First-principles data

- CuNi2ScTe8 (P-3m1): r2SCAN+rVV10 magnetic moment per atom 0.00 μB per atom